1. trigonal VMoN₂ (P3̄m1): PBEsol density of states within about 0.4 eV of the Fermi energy 0.446 states/eV per atom
2. trigonal RhPtO₄ (P3m1), P_O (site 2 of 4), 1/16 substitution: PBE+D3(BJ) density of states within about 0.4 eV of the Fermi energy 0.528 states/eV per atom